1. Ti2HfNb2C5 [R3m], neutral Nb-on-Ti antisite (site 2 of 2), 40-atom cell, from the pure elements: HSE06 (remark: doubtful: it includes the strain energy of another functional's geometry) formation energy 0.44 eV